Q: What does r2SCAN+D3(BJ) give for ordered KSrAs0.5P0.5 (space group P-4m2, no. 115)?
A: The enthalpy of formation is -0.90 eV per atom.

Q: What does DFT (LDA) give for ordered Zn2PI0.5Br0.5 (space group I-4, no. 82)?
A: The enthalpy of formation is -0.47 eV per atom.